When the band of the Ge-Si stretch of SiH2 bonded to C and Ge (one mode per cell) at the reacting site after the step SiH3CH3(g) → SiH2CH3* + H* (at neighbouring atoms of two dimers in one row (bare Si and bare Ge)) on clean, 2×1-reconstructed (001) face of silicon (A_cell = 2.4 nm²) is calculated with DFT-PBEsol (remark: the product may have lower forms), the average length of the bonds undergoing the stretching vibration is 2.378 angstrom.
When the band of the O-H stretch of hydrogen-bonded OH bonded to Si (the lower in wavenumber of 2 such; one mode per cell) at the reacting site before the step O-Hf(C5H5)(NMe2)2* → O-HfH(C5H5)(NMe2)* + MeN=CH2 (earlier: HfCp(NMe2)3 binds at O-H and loses NMe2 as HNMe2) on α-cristobalite SiO2(101) with 4.9 single silanols per nm² (1.6 nm² cell) is calculated with DFT-PBEsol, the average length of the bonds undergoing the stretching vibration is 1.117 angstrom.
We ran DFT-PBEsol on the band of the N-H stretch of weakly hydrogen-bonded NH bonded to two Si (one mode per cell) at the reacting site after the step N-H* + MoF6 → N-MoF5* + HF on β-Si3N4(0001) with NH2 and NH coverages of 6.0 and 6.0 nm⁻² (A_cell = 1.5 nm²) (remark: the product may have lower forms) and found that its average length of the bonds undergoing the stretching vibration is 1.030 angstrom.
When the band of the Al-N stretch of NH bonded to Al and Hf (mixed with the motion of the slab's own bonds; one mode per cell) at the reacting site after the step N-H* + Hf(NEtMe)4 → N-Hf(NEtMe)3* + HNEtMe on AlN(10-10), with one NH2 on each top Al and one H on each top N (0.9 nm² cell) is calculated with r²SCAN+rVV10 (remark: the product may have lower forms), the average length of the bonds undergoing the stretching vibration is 1.815 angstrom.
When the band of the Ge-H stretch of GeH bonded to three Ge (2 modes per cell) at the reacting site after the step PH3(g) → PH2* + H* (at two bonded surface atoms (bare Ge and bare Ge)) on Ge(110) covered with hydrogen except at the reacting site (A_cell = 1.4 nm²) is calculated with r²SCAN+rVV10 (remark: the product may have lower forms), the average length of the bonds undergoing the stretching vibration is 1.544 angstrom and the Cartesian IFC between the bonded atoms in the bond direction is 14.7 eV/Å².
When the band of the Al-O stretch of OH bonded to two Al and Hf (mixed with the motion of the slab's own bonds; Hf-O stretch of OH bonded to Hf; one mode per cell) at the reacting site after the step O-HfCl3* + H2O → O-HfCl2(OH)* + HCl (earlier: HfCl4 binds at O-H and loses Cl as HCl) on OH-terminated α-Al2O3(0001) with 15.3 bridging OH nm⁻² (A_cell = 1.4 nm²) is calculated with rev-vdW-DF2 (remark: the product may have lower forms), the average length of the bonds undergoing the stretching vibration is 1.865 angstrom.